1. CoSnF₆ (cobalt tin fluoride) (R-3): GGA-PBEsol (remark: without LO-TO splitting) highest zone-center phonon frequency 548 cm⁻¹
2. Cu₂ZrCl₆ (copper zirconium chloride) (R-3): rVV10 computed band gap 1.50 eV